Computed values

amorphous 3:2:1 indium-gallium-zinc oxide, O atom (bonded to 1 In, 1 Ga and 2 Zn at 1.90 to 2.18 Å), defect-free, melt-quenched sample 7
functional: LAK on r²SCAN geometries
remark: such values missed their lab check; a learned potential made the glass
quadrupole coupling C_Q of ¹⁷O: 1.48 MHz

aqueous oxidation of the Si-Sb bond of SiH2(OH)-SbH2 (a cluster model of antimony-doped silicon) by ClO⁻, one-step oxidation, [etchant] = 1 M, 3 extra explicit H2O
functional: DLPNO-CCSD(T)/CBS//B3LYP-D4 plus ωB97M-V/SMD solvation
remark: this method missed its lab check; only the oxidant's O transfer was searched, and its Cl transfer may be much faster
Gibbs energy barrier at 25 °C (largest rise from the reactants or any minimum reached first): 38.2 kJ/mol
log10 of the Eyring rate per bond in s⁻¹ (25 °C, 1 mol/L of etchant): 6.1

[Fe(C<sub>2</sub>O<sub>4</sub>)(H<sub>2</sub>O)<sub>4</sub>] = [Fe(C<sub>2</sub>O<sub>4</sub>)(OH)(H<sub>2</sub>O)<sub>3</sub>]⁻ + H⁺ in aqueous solution, ligand, in any protonation state: oxalate
functional: r²SCAN-D4/SMD//B3LYP-D4 with no outer waters and a literature proton hydration energy
remark: the same calculation in ωB97M-V/SMD missed its lab check; the method's mean absolute error on like measurements is 4.0 log units
pKa at 25 °C: 10.2

O at an interstitial site near the interface between the WSe<sub>2</sub> monolayer and its amorphous HfO<sub>2</sub> overlayer, 0.2 Å into the monolayer WSe2 from interface 1, bonded to 1 Hf + 1 Se at charge 0, bonded to 3 Hf at charge -2
functional: HISS
remark: one site in one model; shallow levels aren't counted; the defect moves or rebonds away from this site; its depth differs with its charge
stable charge across the gap of monolayer WSe2: -2 e

a-SiO<sub>2</sub> with OH coverage of 4.1 nm⁻², surface O atom (bonded to Si, and to Si of the adsorbate; 0.3 Å below the adsorbate-free surface's top heavy atom; one of 2 alike) beside the adsorbed product of the step O-H* + O-SiF3* → (O)2SiF2* + HF (earlier: SiF4 binds at O-H and loses F as HF), coverage 0.69 × 10¹⁴ cm⁻²
functional: PBEsol ΔSCF on r²SCAN+rVV10 geometries
remark: its lab check passed, but had no case like this; one small patch, and a learned potential made the glass; the surface is metastable, as it has a lower form; the product may have lower forms
core-level O 1s binding energy (from the vacuum level of the adsorbate-free surface, calibrated to one measured line): 538.85 eV
core-level O 1s binding-energy shift (relative to the substrate's own line): 0.69 eV

Re atom inserted into amorphous Ta<sub>4</sub>N, relaxed from the largest voids, site-averaged
functional: PBEsol on r²SCAN geometries
remark: the same calculation in r2SCAN missed its lab check; a learned potential made the glass; other atoms move most in some hops; single hops understate the barrier to diffusion
barrier of the easiest single hop: 2.12 eV
solution energy at the easiest hop's saddle (against bulk Re): 2.03 eV

amorphous 5:1:6 indium-gallium-zinc oxide, O atom (neighbours In at 2.05 Å (which has 5 O), In at 2.07 Å (6 O), In at 2.08 Å (5 O)), pristine, quenched model 5, 1 eV broadening, energies calibrated against the measured ZnO peak
functional: r²SCAN with half a core hole
remark: such values missed their lab check; a learned potential made the glass
onset of the O K-edge absorption (where the cross-section reaches 0.25 Mb): 531.19 eV
centroid of the O K-edge absorption (over 528 to 548 eV): 538.53 eV
peak energy of the O K-edge absorption (1st of 4 peaks): 533.5 eV
peak energy of the O K-edge absorption (2nd of 4 peaks): 534.7 eV
peak energy of the O K-edge absorption (3rd of 4 peaks): 537.3 eV
peak energy of the O K-edge absorption (4th of 4 peaks): 539.9 eV

a-Ga<sub>2</sub>O<sub>3</sub>, Ga atom (bonded to 4 O; 3.95 Å from the defect) at an O vacancy (charge +2; the missing O was bonded to 4 Ga; nearest metals Ga at 2.1 Å, Ga at 2.2 Å, Ga at 2.3 Å, Ga at 2.5 Å and Ga at 3.4 Å)
functional: HSE06 on r²SCAN geometries
remark: such values missed their lab check; a learned potential made the glass
quadrupole coupling C_Q of ⁷¹Ga: 9.1 MHz

zircon-type hafnium(IV) silicate, vanadium dopant on a silicon site
functional: r²SCAN with HSE06 band edges
remark: this method missed its lab check
highest stable charge: 1 e
lowest stable charge: -2 e

amorphous oxide of Ga and Zn in the atomic ratio 2:1, O atom (bonded to 1 Ga and 2 Zn; 3.91 Å from the defect) at interstitial H (charge -1; as a hydroxyl; nearest metals Ga at 2.5 Å, Zn at 2.5 Å, Zn at 2.5 Å, Zn at 2.6 Å and Ga at 2.7 Å)
functional: LAK on r²SCAN geometries
remark: such values missed their lab check; a learned potential made the glass; metals trap two of the electrons; includes a lasting rearrangement of the glass; the sign means little, as η is near 1
quadrupole coupling C_Q of ¹⁷O: 4.16 MHz

monoclinic zirconium(IV) oxide (P2<sub>1</sub>/c), fluorine interstitial complexed with a niobium dopant on a zirconium site (F<sub>i</sub>–Nb<sub>Zr</sub>), q = +1, S = 1/2, approximately C1 symmetry
functional: PBEsol on HSE06 geometries
remark: a lower, rearranged state exists
net spin on all the F atoms: 0.10 electrons
net spin on all the Nb atoms: 0.00 electrons
net spin on all the O atoms: 0.91 electrons
net spin on all the Zr atoms: -0.01 electrons

the reaction HCO* → CO* + H* on Al/Cu-terminated θ-CuAl2(101)
functional: r²SCAN+rVV10//rev-vdW-DF2
remark: not checked against measurements; the surface itself rearranges
reaction energy (each species adsorbed separately): 0.37 eV

SiO<sub>2</sub> on (001)-oriented Si<sub>0.5</sub>Ge<sub>0.5</sub> strained to match the silicon lattice, Si atom (bonded to 1 H at 1.48 Å, 2 O at 1.64 to 1.65 Å and 1 Si at 2.31 Å; bonded to the added H; 0.2 Å into the Si0.5Ge0.5 from the interface) at interstitial H (charge 0; spin moment 1 μB; 0.6 Å into the amorphous SiO2 from the interface) in a stack
functional: PBEsol ΔSCF on HSE06 geometries
remark: atoms' shifts narrowly missed their lab check; one small model of the interface; the alloy is an ordered stand-in; includes a wider rearrangement of the stack; the frozen core made Si's shifts 12% too large in test molecules
initial-state part of the Si 2p shift (relative to the same atom without the defect): -0.19 eV
final-state (screening) part of the Si 2p shift (relative to the same atom without the defect): -0.06 eV

P at the Σ13 (431)[-111] symmetric tilt grain boundary in fcc Cu, 1 solute atom per 0.98 nm²
functional: RPBE
remark: the same calculation in r2SCAN missed its lab check
segregation energy from a substitutional site in bulk Cu (negative if bound) (most stable site): -0.77 eV

AlAs (110) surface, otherwise clean, reaction H2(g) + CH3* → H* + CH4(g) (exchange with a surface group; the molecule's H atom bonds to the surface group's C atom, and the rest of the molecule stays on the surface) at a surface Al atom, H* on an As next to the site, 1.36 nm² cell
functional: r²SCAN+rVV10
H-C distance at the transition state (a bond that the reaction forms): 1.47 Å
H-H distance at the transition state (a bond that the reaction breaks): 1.00 Å
Al-C distance at the transition state (a bond that the reaction breaks): 2.09 Å
lower bound on the transition state's imaginary frequency: 1016 cm-1

hexagonal Ti<sub>2</sub>AlC (P6<sub>3</sub>/mmc), decohesion between adjacent (11-20) planes, MAX-phase structure, cut between atomic planes 1.53 Å apart, with Ti, Al and C outermost on both sides
functional: r2SCAN
remark: r2SCAN probably overstates the clean faces' magnetism
largest atomic magnetic moment (at a rigid opening of 1.4 Å): 0.29 μB
largest atomic magnetic moment (at a rigid opening of 1.9 Å): 0.38 μB
largest atomic magnetic moment (at a rigid opening of 2.6 Å): 0.43 μB
largest atomic magnetic moment (at a rigid opening of 3.6 Å): 0.46 μB
largest atomic magnetic moment (rigidly separated, far apart): 0.47 μB

bare monoclinic-phase HfO<sub>2</sub> (001) substrate, F atom (in F3Si; bonded to Si; one of 2 alike) of reacted SiF4 (split into F3Si (on Hf and O) and F (on Hf)), coverage 0.95 × 10¹⁴ cm⁻²
functional: HSE06 ΔSCF on r²SCAN+rVV10 geometries
remark: not checked against measurements; the surface is metastable, as it has a lower form; other products may be lower
core-level F 1s binding-energy shift (relative to F bonded to Si in gaseous SiF4): -1.39 eV

YAG (yttrium aluminium garnet), cobalt dopant on an yttrium site (Co<sub>Y</sub>)
functional: r²SCAN with HSE06 band edges
remark: a further charge may be stable; this method missed its lab check
lowest stable charge: -2 e

gas-phase dissociative ionization e⁻ + MgCp2(OH2) → MgCp(OH2)⁺ + Cp + 2 e⁻
functional: r²SCAN-D4//ωB97X-D3(BJ)
remark: not checked against measurements
thermochemical threshold energy at 0 K: 8.30 eV

an extra Be atom in hydrogenated amorphous silicon nitride (SiN:H) with 20% H, mean over cells' lowest sites
functional: HSE06 on r²SCAN geometries
remark: not checked against measurements; the glass is a bond-switching model; the guest binds to a flaw of the glass in some cells
transition level above valence band (+2/0): 1.76 eV

bare GaSb(110), etch step (*Cl)(*SbCl)GaCl2 → the surface without it + GaCl3(g) (GaCl3 leaving; once the site has reacted with 3 Cl2), 1.58 nm² cell
functional: r²SCAN+rVV10
remark: not checked against measurements; it's only for a move to another site; other bonds change too
reaction energy (to the adsorbed products, before desorption): -1.18 eV

polar orthorhombic (Pca21) Hf0.5Zr0.5O2 with Sr on 6.25% of the cation sites and compensating vacancies on 3.12% of the O sites, clamped to the polar phase's (111) plane at +2% biaxial strain, in its own lowest orientation, one quasi-random Hf15Zr15Sr2O62 cell
functional: r²SCAN+rVV10
remark: not checked against measurements; the best-oriented polar phase is strongly distorted
energy relative to the polar Pca21 film: -4.5 meV per formula unit

interfacial La at coincident Cu(111)/Ru(0001), one impurity atom per 0.72 nm², near-coincidence match of 13:12 surface cells, in-plane rotation 16.1°, misfit accommodated by straining the ruthenium -2.7% and -2.7%
functional: RPBE
remark: not checked against measurements; an idealized interface, with no sites tried inside the Ru
segregation energy from a substitutional site in bulk Cu (negative if bound) (most stable site): -1.16 eV

indium monophosphide, oxygen dopant on a phosphorus site complexed with an oxygen dopant on a phosphorus site (O<sub>P</sub>–O<sub>P</sub>), charge +2, C2v symmetry, atom: one of the defect's two O, with 3 In as neighbours
functional: r2SCAN
remark: the structure may be metastable in r2SCAN
single-atom (Einstein) wavenumber (stiffest axis, with all other atoms held): 390 cm-1
single-atom (Einstein) wavenumber (middle axis, with all other atoms held): 374 cm-1
single-atom (Einstein) wavenumber (softest axis, with all other atoms held): 219 cm-1